BZrN2Cl (100) [I-4m2, no. 119], 7.8 Å thick film by PET-MAD-S 1.6 (machine-learned potential) -> surface energy σ 0.63 J/m²
RhCo8 (100) [I4/mmm, no. 139], 7.5 Å thick film by r2SCAN -> surface energy σ 2.55 J/m²
Fe4Pt3Pd2 [C2/m], (001) surface, 15.3 Å film by EAM (force field) -> surface energy σ 3.12 J/m²
Zr4NiCu (101) [P4/mcc, no. 124], 6.0 Å thick film by EAM (force field) -> surface energy σ 1.91 J/m²
Zr2Ti3N5 (010) [Immm, no. 71], 6.6 Å thick film by HISS (remark: doubtful: it includes the strain energy of another functional's geometry) -> surface energy σ 1.49 J/m²
HgZn2S3 (110) [P2_1, no. 4], 7.6 Å thick film by r2SCAN -> surface energy σ 0.36 J/m²
Co4PdNi (11-20) [P3m1, no. 156], 6.3 Å thick film by PBEsol -> surface energy σ 2.51 J/m²
Ti2N2S (010) [Cmc2_1, no. 36], 8.9 Å thick film by HSE06 -> surface energy σ 1.18 J/m²
MgHgZnTe3 (010) [Cm, no. 8], 8.9 Å thick film by PBEsol+D3 (remark: doubtful: it includes the strain energy of another functional's geometry) -> surface energy σ 0.45 J/m²
TaNbMo2 (110) [P4/mmm, no. 123], 6.8 Å thick film by PET-MAD-S 1.6 (machine-learned potential) -> surface energy σ 2.80 J/m²
CaCu2S2 (11-20) [P-3m1, no. 164], 3.8 Å thick film by PBEsol -> surface energy σ 0.62 J/m²
SrZn2Ge2 [P4/nmm], (100) surface, 8.7 Å film by rev-vdW-DF2 (remark: doubtful: it includes the strain energy of another functional's geometry) -> surface energy σ 0.80 J/m²
Ta2NbP [Cmcm], (010) surface, 14.4 Å film by r2SCAN+SOC (remark: doubtful: it includes the strain energy of another functional's geometry) -> surface energy σ 2.71 J/m²
Au2Zn3 (100) [Fdd2, no. 43], 9.2 Å thick film by MACE-MPA-0 (machine-learned potential) -> surface energy σ 0.61 J/m²
SnNi2Se3 (0001) [P-3m1, no. 164], 15.2 Å thick film by MACE-MPA-0 (machine-learned potential) -> surface energy σ 0.21 J/m²
VCr5 [Cmmm], (010) surface, 18.0 Å film by r2SCAN -> surface energy σ 3.56 J/m²